ordered Mg0.25Zn0.75O (space group Cmcm) by vdW-DF2 (remark: doubtful: it includes the strain energy of another functional's geometry) -> formation energy per atom -2.01 eV per atom
K2VCl3F (space group Immm), (010) surface, 9.8 Å film by GGA-PBEsol (remark: not the ground state) -> work function φ 2.95 eV
hafnium zirconium tungsten oxide HfZrW4O16 (space group C2/m) by HSE06+D3(BJ) (remark: doubtful: it includes the strain energy of another functional's geometry) -> ΔH_mix relative to ZrW2O8 (C2/m) and HfW2O8 (C2/m) 0.080 meV atom⁻¹
MnS2O6F2 (space group P-3), neutral Mn-on-S antisite, 33-atom cell, from the pure elements by HSE (remark: doubtful: it includes the strain energy of another functional's geometry) -> defect formation energy 3.43 eV
Ni2AuSn4 intermetallic (space group R-3m) by LDA -> average DOS within approximately ±0.4 eV of the Fermi level 0.390 states/eV per atom
La2Pd3IrSn4 intermetallic (space group C222), indium dopant on a palladium site (In(Pd)) (4-fold site), 1/9 substitution by r²SCAN -> energy of substitution 1.25 eV
MgP2 (space group Pna21) by LDA -> computed maximum gap around the Fermi energy 1.231 eV, computed HOMO-LUMO gap 1.231 eV
Sr3Cu2AgZn3 (space group P-62c) by LDA (remark: doubtful: it includes the strain energy of another functional's geometry) -> ΔH_mix relative to SrAgZn (P-62m) and SrCuZn (P-62m) 2.983 meV atom⁻¹
Sc7BiTe2Se2 (space group P1), close pair by HSE (remark: doubtful: it includes the strain energy of another functional's geometry) -> pair association energy (negative favors association) -1.199 eV
SnGeO2 (space group Pc) by LDA (remark: doubtful: it includes the strain energy of another functional's geometry) -> formation energy per atom -1.41 eV per atom
Ge3Pt4SiTi4 (space group Cm) by GGA-PBEsol -> computed maximum gap around the Fermi energy 0.895 eV, computed HOMO-LUMO gap 0.895 eV
SSe2Sn2Te (space group C2/m) by r²SCAN -> lattice constant a 13.23 Å, lattice parameter b 7.806 Å, lattice constant c 7.742 Å
CrRh intermetallic (space group P4/mmm), (110) surface, 7.4-Å-thick slab by HSE -> net magnetic moment μ 1.88 Bohr magnetons per atom
CoAgCu5 intermetallic (space group R3m) by GGA-PBEsol -> volume 12.1 Å3/atom
silver(I) arsenate (Ag3AsO4) (space group P-43n), titanium dopant on an arsenic site (Ti(As)), 1/4 substitution by r²SCAN -> lattice constant a 6.117 Å, ⟨d_NN⟩ (dopant site, 4-fold coordination) 1.833 Å, ΔV/V (per-atom volumes) -1.096 %
NbPt3Al2 intermetallic (space group P4/mmm), (110) surface, 8.0-Å-thick slab by EV93 -> work function φ 4.12 eV
BaIrOS (space group P2_1/m) by LDA (remark: doubtful: it includes the strain energy of another functional's geometry) -> formation energy per atom -1.44 eV per atom
silver palladium indium antimonide AgPd5InSb (space group I4mm) by r²SCAN (remark: doubtful: the cell and its end members may not have kept one structure) -> ΔH_mix relative to Ag6InSb (I4/mmm) and Pd6InSb (I4/mmm) -51.93 meV atom⁻¹
tin sesquisulfide (Sn2S3) (space group P2_1/m), 2D sheet, 2 ML by BEEF-vdW -> EA 4.94 eV; vs observed: Sn2S3 (Pnma): electron affinity = 3.56 eV (single crystal, 300 K, XPS and IPES)
TaRhCu2 intermetallic (space group I-4m2), neutral tantalum vacancy (V(Ta)), periodic cell with 36 atoms by HSE03 -> average DOS within approximately ±0.4 eV of the Fermi level 0.303 states/eV per atom
LaIrCu (space group C2/m), neutral Ir vacancy, 36-atom cell, from the pure elements by optPBE-vdW (remark: doubtful: it includes the strain energy of another functional's geometry) -> defect formation energy 2.09 eV
zirconium titanium vanadium carbide ZrTi3V2C6 (space group C2/m), (110) surface, 8.7-Å-thick slab by r²SCAN -> mean nearest-neighbour (NN) spacing 2.024 Å, separation of the film's two opposite outermost atomic planes 7.802 Å, shortest interatomic distance d_min 1.860 Å
W6Co3NiAl6 intermetallic (space group P-6) by GGA-PBEsol -> formation energy per atom 0.01 eV per atom
CaAg2GeS4 (space group I222), (100) surface, 16.9 Å film by r²SCAN -> surface formation energy 0.31 J m-2
magnesium manganese iodide Mg2MnI6 (space group P-31m) by HSE -> effective mass of electrons 0.77 m_0
ScCu5 intermetallic (space group F-43m), neutral scandium vacancy (V(Sc)), Cu-rich environment, 48 atoms per supercell by r²SCAN (remark: doubtful) -> defect formation energy 2.40 eV
barium magnesium sulfide BaMgS2 (space group Pnma) by HSE -> computed band gap 3.38 eV
lead cadmium tin sulfide Pb2CdSn2S5 (space group C2/m), neutral interstitial sulfur (S(i)), 30-atom supercell, elemental reference states by r2SCAN+rVV10 -> defect formation energy 0.86 eV
Ni2CuIn2 (space group P-3m1) by HSE -> computed band gap 0.00 eV
Ir4CuAlGa2 intermetallic (space group Amm2) by r2SCAN+SOC (remark: doubtful: it includes the strain energy of another functional's geometry) -> formation energy per atom -0.46 eV per atom
indium zirconium iodide In2ZrI6 (space group R-3) by LDA -> effective mass of electrons 1.38 m_0
CaIrGa4 intermetallic (space group Pmma), (001) surface, 13.8-Å-thick slab by HSE -> work function φ 3.31 eV